Calculated properties

LAK on r2SCAN geometries gives a Zn atom (bonded to 4 O; 2.70 Å from the defect) at interstitial H (charge -1; as H on metal; nearest metals Ga at 1.6 Å, Ga at 2.7 Å, Zn at 2.7 Å, Zn at 3.0 Å and Zn at 3.3 Å) in a-In–Ga–Zn–O with cation ratio In:Ga:Zn = 1:2:1 (remark: such values missed their lab check; a learned potential made the glass; usually not the lowest form at this charge) a quadrupole coupling C_Q of ⁶⁷Zn of -11.2 MHz.

r2SCAN+rVV10//rev-vdW-DF2 gives AlCl3 on Al-terminated RuAl(100) pre-covered with 2.5 EtCp nm⁻² (surface cell area 1.61 nm²) (remark: the same calculation in rev-vdW-DF2 missed its lab check on clean surfaces; the search may have missed a lower arrangement of the layer; the clean surface's cell may differ in width) a change in adsorption energy from the clean surface (positive if weaker) of 0.65 eV.

HSE06 on r2SCAN+rVV10 geometries predicts that P42/nmc tetragonal ZrO2, Ho on 18.8% of cation sites, compensating O vacancies on 4.69% of O sites (no applied stress, one SQS realization with cell contents Zr26Ho6O61) (remark: the same calculation in r2SCAN+rVV10 missed its lab check; the polar phase is strongly distorted; a more distorted form of the stress-free polar phase is lower; nearer to cubic than to tetragonal) has an energy relative to the polar Pca21 phase of -64.2 meV per formula unit.

r2SCAN-D4/SMD//B3LYP-D4 gives the aqueous cleavage of the Si-N bond of Si(NH2)(OH)2-N(SiH3)2 (a cluster model of silicon nitride) by water (helped by NH3) (3 further explicit waters, etchant at 1 mol/L, associative path) (remark: this method missed its lab check) a Gibbs energy of the reactant complex relative to the separated reactants (25 °C) of 2.9 kJ/mol, a Gibbs energy of the first transition state relative to the separated reactants (Si-O forms and H transfer, 25 °C) of 43.1 kJ/mol, a Gibbs energy of the first intermediate relative to the separated reactants (adduct, 25 °C) of 40.2 kJ/mol, a Gibbs energy of the second transition state relative to the separated reactants (H transfer, 25 °C) of 46.9 kJ/mol, a Gibbs energy of the second intermediate relative to the separated reactants (adduct, 25 °C) of 0.8 kJ/mol and a Gibbs energy of the third intermediate relative to the separated reactants (adduct, 25 °C) of 45.7 kJ/mol.